Within r²SCAN, Hf2ZrO3 (space group P-62m) is found to have a volume per atom of 13 A^3/atom. The (312) surface of Ru4Be3Si (space group P4/mmm) was studied in r²SCAN, where its work function Φ equals 4.6 eV. Within r2SCAN+rVV10 with HSE06 band edges, the Mg(0001)/1L-WSe2 junction (remark: this method failed a lab check: a barrier's change between two contacts, against spectra) is found to have a Schottky barrier height for electrons of 0.635 eV and a Schottky barrier height for holes of 1.11 eV. MgZnIn2N2S2 (space group Pca21) was studied in an optimally tuned hybrid (PBE-based, with a spin-orbit correction), where its calculated energy difference ΔEg between the smallest direct and fundamental band gaps using the optimally tuned (OT) hybrid equals 0.00 eV. a film of orthorhombic MgTi2O5(110) on orthorhombic BiVO4(010) was studied in r2SCAN+rVV10, where its ideal work of separation (W_sep) equals 0.860 J/m², its shortest interfacial contact distance equals 2.03 Å and its dipole-induced potential shift at the interface equals -0.622 eV. the trigonal HfS2(0001)/rhombohedral La4Ti3O12(0001) heterointerface was studied in r2SCAN+rVV10 with HSE06 band edges, where its VBM of HfS2 relative to La4Ti3O12 equals -0.396 eV and its CBM of HfS2 relative to La4Ti3O12 equals -3.05 eV. Within r²SCAN, Be3Rh2Co2Si (113) (space group P-4m2, tetragonal) (non-spin-polarized) is found to have a work function Φ of 4.7 eV. Within r2SCAN+rVV10 with HSE06 band edges, Fm-3m YSb(100) on F-43m SiGe(110) (remark: this method failed a lab check: a barrier's change between two metals on one substrate) is found to have a Schottky barrier height for electrons of 0.755 eV and a Schottky barrier height for holes of 0.253 eV.